## RhGeTe3 in R-3, interstitial H, in the growth that favours it most
r2SCAN+rVV10 with HSE06 band edges results
formation energy ΔE<sub>f</sub> with the Fermi level at the center of the bandgap: 1.65 eV

## LuNi<sub>0.25</sub>Cr<sub>0.75</sub>O<sub>3</sub> in No. 62, random solid solution
r2SCAN+U results
average magnitude of the local Cr spin moment (atomic spheres): 2.29 μB
average magnitude of the local Ni spin moment (atomic spheres): 1.48 μB

## Al1 Si1 Sr1 (0001) surface in No. 187, top layer a half layer of Sr, then AlSi
r²SCAN results
γ<sub>surf</sub>: 1.04 J m-2

## VRu2Ir in P1, (001) surface, ending in 2 Ru over V
r²SCAN results
workfunction: 4.75 eV